{"compound": "molecular O2 at an interstitial site in a-InGaZnO4 with a reduced density of 5.53 g/cm³", "system": "charge -2, as a peroxide ion, with O bonded to Zn at 1.98 Å, Zn at 2.00 Å, and O bonded to Zn at 2.03 Å, In at 2.19 Å", "method": "r2SCAN meta-GGA", "remark": "a learned potential made the glass", "O–O bond distance [Å]": 1.483, "largest harmonic vibrational wavenumber with only the defect atoms free to move [cm-1]": 870, "average net Bader charge on that O [e]": -0.69}
{"compound": "hydroxylated α-cristobalite SiO2(101) (single silanols, 4.9 OH/nm²)", "system": "Cl atom (in BCl2; bonded to B; one of 2 alike) of the adsorbed product of the step O-H* + BCl3 → O-BCl2* + HCl, coverage 0.61 × 10¹⁴ cm⁻²", "method": "r2SCAN+rVV10", "remark": "the product may have lower forms", "Cl–B bond length [Å]": 1.75, "vertical position with respect to the top non-H surface atom prior to adsorption [Å]": 1.4}